DFT results

tetragonal BaMnPF [No. 129] | hybrid DFT (HSE06) | calculated direct gap E_g^dir 1.90 eV | calculated band gap in the presence of spin-orbit coupling 1.88 eV
WRu2 [Cmcm] | DFT (r2SCAN) | calculated density 14.95 g/cm3 | energy relative to competing phases 102 meV atom⁻¹ | E_coh 6.79 eV per atom | DOS at the Fermi level 0.94 per eV per atom
tetragonal TiPd5Ge (titanium palladium germanide) [No. 123], (001)-oriented surface | DFT (r2SCAN) | r²SCAN adsorption energy of H -0.44 eV | r²SCAN adsorption energy of S -1.701 eV | r2SCAN-calculated ΔΔE_ads(H − S) 1.26 eV
monoclinic Ge5TeSe4 [No. 12] | r2SCAN+rVV10 | G-modulus 48 GPa | modulus of elasticity in tension 113 GPa
rhombohedral SrBiMnFeO6 [No. 146] | hybrid DFT (HSE06) | highest magnetic moment on any atom 3.98 Bohr magnetons | volume magnetization μ_0M 0.81 T
orthorhombic La3AgN (lanthanum silver nitride) [No. 62] | DFT (r2SCAN) | G-modulus 25 GPa | modulus of elasticity in tension 68 GPa
tetragonal MgZnSi2P4 [No. 82] | DFT (r2SCAN) | G-modulus 47 GPa | modulus of elasticity in tension 119 GPa
cubic Mn-Fe compound Mn7Fe [No. 229] | DFT (r2SCAN) | highest magnetic moment on any atom 3.61 Bohr magnetons | volume magnetization μ_0M 0.52 T | Fermi-level spin polarization magnitude 32 %
cubic MgHf3N4 (magnesium hafnium nitride) [No. 221] | r2SCAN, Reuss's bound at 300 K | bulk modulus (Reuss bound) at 300 K calculated with r²SCAN 250.0 GPa
tetragonal W-Ga compound W3Ga2 [No. 127], (211)-oriented surface | DFT (r2SCAN) | work function 4.58 eV
monoclinic TlCu2Te3 (thallium copper telluride) [No. 9] | r2SCAN+rVV10 | G-modulus 16 GPa | modulus of elasticity in tension 43 GPa
Pb2Bi2NiTi3O12 [P1] | r2SCAN+U | net magnetic moment μ 0.00 Bohr magnetons per atom
tetragonal NaGaGeS4 [No. 82] | r2SCAN+rVV10 | G-modulus 12 GPa | modulus of elasticity in tension 31 GPa
monoclinic Sr2CdO3 (strontium cadmium oxide) [No. 15] | hybrid DFT (HSE06) | calculated band-gap energy 3.15 eV
monoclinic MgGa2SnN4 (magnesium gallium tin nitride) [No. 7] | hybrid DFT (HSE06) | calculated band-gap energy 2.58 eV
Tb5Pd2Sb [I4/mcm] | DFT (r2SCAN) | calculated density 9.14 g/cm3 | energy relative to competing phases 8 meV atom⁻¹ | DOS at the Fermi level 0.70 per eV per atom
Mg4GaAl3Cr4S16 [P2/m], (100) surface | DFT (r2SCAN) (remark: may be polar) | specific surface energy 0.84 J/m^2
Mg8HfPd40Sb7 [I4/mmm], (110) surface | DFT (r2SCAN) | specific surface energy 1.40 J/m^2
tetragonal Ba24CuSn7O40 (barium copper tin oxide) [No. 82], (20-1)-oriented surface | DFT (r2SCAN) | specific surface energy 0.68 J/m^2
Ca2MnFeO5 [Pnma], transition: Néel | HSE06 fit to orders, Monte Carlo | T_N from exchange constants fitted to HSE06 energies of spin configurations 324 K; vs measured: Néel temperature 407 K (brownmillerite, approximate, Gy-type order)
tetragonal YFe2Ge2 (yttrium iron germanide) [No. 139] | DFT (r2SCAN) | average volume per atom 16.7 Å^3/atom
HfAu3 [Pmmn] | DFT (r2SCAN) | enthalpy of formation -0.51 eV per atom
triclinic MgV4O10 (magnesium vanadium oxide) [No. 2] | r2SCAN+U | enthalpy of formation -2.47 eV per atom
tetragonal Ba3Zr2O7 (barium zirconium oxide) [No. 139], (001)-oriented surface | r2SCAN+rVV10 | E_vac − E_CBM (semilocal DFT) 0.40 eV | depth of the valence band maximum below the vacuum level in semilocal DFT 4.14 eV
Na3BiO4 [P2/c], (10-1) surface | band alignment in G0W0 (on r2SCAN's bands) | ionization energy (G0W0) 6.82 eV | electron affinity from one-shot GW 3.52 eV | G₀W₀ band-edge margin for HER at pH 7 0.51 eV | hole driving force for water oxidation (G0W0, pH 7) 1.57 eV | limiting overpotential available for splitting neutral water at the most stable facet from one-shot GW 0.51 eV
tetragonal Mn6AlGe (manganese aluminum germanide) [No. 123] | DFT (r2SCAN) | enthalpy of formation -0.17 eV per atom
monoclinic Ag2HgGeTe2S2 [No. 5], B_Ge | a hydrogen-like model (on r2SCAN+rVV10's band mass) (remark: a hydrogen-like estimate) | acceptor level above the VBM 0.04 eV | deepest defect energy level (above the VBM or below the CBM, whichever is closer) 0.04 eV
orthorhombic Na2ZnSnS4 (sodium zinc tin sulfide) [No. 31] | hybrid DFT (HSE06) | average volume per atom 25.4 Å^3/atom
hexagonal Hf3V2Ge3 (hafnium vanadium germanide) [No. 193], (0001)-oriented surface | DFT (r2SCAN) (remark: on (0001), with the saddle 0.46 eV below the gas) | energy barrier for dissociating gaseous NH3 on the surface (r²SCAN) 0.00 eV
InSiSe3 [P-31m] | DFT (r2SCAN) | enthalpy of formation -0.62 eV per atom
orthorhombic Ti-Ni-Cu compound TiNi2Cu [No. 59], (121)-oriented surface, treated as non-magnetic | DFT (r2SCAN) | work function 4.49 eV
cubic Ti-Ni-Zn compound TiNiZn2 [No. 225], (110)-oriented surface, treated as non-magnetic | DFT (r2SCAN) | specific surface energy 1.76 J/m^2